{"compound": "Na2Ba6BiSbO12", "space_group": "R-3", "method": "LDA", "isotropic aggregate VP [km s⁻¹]": 4.890, "S-wave velocity of the polycrystalline material [km s⁻¹]": 2.640, "Debye temperature ΘD from the average sound velocity [K]": 345.4}
{"compound": "ZnSiN2", "space_group": "R3m", "method": "GGA-PBE", "bulk modulus K [GPa]": 168}